DFT results

vdW-DF3-opt1 predicts that Sr2PbSe3 (P-3m1) has a cell volume per atom of 29.3 Å^3/atom.
r2SCAN meta-GGA predicts that Cs3VO4 (Imm2) has a cell volume per atom of 23.9 Å^3/atom.
rVV10 predicts that CH4 (C2/c) (at 8 GPa) has a cell volume per atom of 5.7 Å^3/atom.
HSE06 hybrid DFT gives Na2SnGeTe4 (Fmm2) a cell volume per atom of 37.4 Å^3/atom.